Computed values

Within rev-vdW-DF2, the band of the umbrella of SiH3 bonded to O (mixed with the Si-O stretch of O bonded to Hf and Si; one mode per cell) at the reacting site after the step Hf-O-H* + SiH3(NiPr2) → Hf-O-SiH3* + HNiPr2 (earlier: HfCl4 binds at O-H and loses Cl as HCl, then H2O replaces the grafted group's Cl with OH, releasing HCl (three times)) on OH-terminated α-cristobalite SiO2(101) with 4.9 single Si-OH groups per nm² (simulation cell of 1.6 nm²) (remark: not checked against measurements; the product may have lower forms) is found to have an infrared intensity (per cell, field normal to the surface) of 550 km/mol.